First-principles data

* Y4Sb3 in I-43d, #220: r2SCAN+rVV10 one-dimensional rms displacement of Y atoms at 0 K 0.042 Å, one-dimensional rms displacement of Sb atoms at 0 K 0.038 Å
* EuNi2As2 in I4/mmm, #139: r2SCAN one-dimensional rms displacement of Eu atoms at 0 K 0.035 Å, one-dimensional rms displacement of Ni atoms at 0 K 0.050 Å, one-dimensional rms displacement of As atoms at 0 K 0.042 Å
* MnPdGe in P-62m, #189: r2SCAN one-dimensional rms displacement of Mn atoms at 0 K 0.049 Å, one-dimensional rms displacement of Pd atoms at 0 K 0.042 Å, one-dimensional rms displacement of Ge atoms at 0 K 0.043 Å
* famatinite (Cu3SbS4): r2SCAN one-dimensional rms displacement of Cu atoms at 0 K 0.053 Å, one-dimensional rms displacement of Sb atoms at 0 K 0.038 Å, one-dimensional rms displacement of S atoms at 0 K 0.052 Å
* V2Fe3Ge2 in R3m, #160: r2SCAN one-dimensional rms displacement of V atoms at 0 K 0.038 Å, one-dimensional rms displacement of Fe atoms at 0 K 0.035 Å, one-dimensional rms displacement of Ge atoms at 0 K 0.035 Å
* B2 HfCo: r2SCAN one-dimensional rms displacement of Hf atoms at 0 K 0.029 Å, one-dimensional rms displacement of Co atoms at 0 K 0.041 Å
* CuFeAsO6 in C2/c, #15: r2SCAN+U one-dimensional rms displacement of Cu atoms at 0 K 0.042 Å, one-dimensional rms displacement of Fe atoms at 0 K 0.035 Å, one-dimensional rms displacement of As atoms at 0 K 0.033 Å, one-dimensional rms displacement of O atoms at 0 K 0.052 Å
* GdY15O24 in C2: r2SCAN one-dimensional rms displacement of Gd atoms at 0 K 0.030 Å, one-dimensional rms displacement of Y atoms at 0 K 0.034 Å, one-dimensional rms displacement of O atoms at 0 K 0.055 Å
* LiGdSe2 in R-3m, #166: r2SCAN one-dimensional rms displacement of Li atoms at 0 K 0.122 Å, one-dimensional rms displacement of Gd atoms at 0 K 0.036 Å, one-dimensional rms displacement of Se atoms at 0 K 0.043 Å
* Ba3AlAs3 in Cmce, #64: r2SCAN+rVV10 one-dimensional rms displacement of Ba atoms at 0 K 0.042 Å, one-dimensional rms displacement of Al atoms at 0 K 0.053 Å, one-dimensional rms displacement of As atoms at 0 K 0.047 Å
* Dy3Ni13B2 in P6/mmm, #191: r2SCAN one-dimensional rms displacement of Dy atoms at 0 K 0.033 Å, one-dimensional rms displacement of Ni atoms at 0 K 0.041 Å, one-dimensional rms displacement of B atoms at 0 K 0.058 Å
* MnCr2Se4 in C2/m: r2SCAN one-dimensional rms displacement of Mn atoms at 0 K 0.051 Å, one-dimensional rms displacement of Cr atoms at 0 K 0.042 Å, one-dimensional rms displacement of Se atoms at 0 K 0.041 Å